crystal	symmetry	theory	elastic constant C44 [GPa]	Poisson's ratio (Hill average)	longitudinal speed of sound in a polycrystal [km/s]	transverse speed of sound in a polycrystal [km/s]	elastic Debye temperature [K]
YScOS₂	P4/nmm, no. 129	MACE-MPA-0 (machine-learned potential)	28.12	0.293	6.104	3.300	409.8
Ag₈Ni	I4/mmm, no. 139	EAM (force field)	53.03	0.358	3.926	1.848	243.0
AgIn3N2Se2	P-4m2	MACE-MPA-0 (machine-learned potential)	21.16	0.361	4.076	1.901	228.8
RhCd₃Cu₄	I4/mmm, no. 139	MACE-MPA-0 (machine-learned potential)	62.77	0.356	4.019	1.901	255.8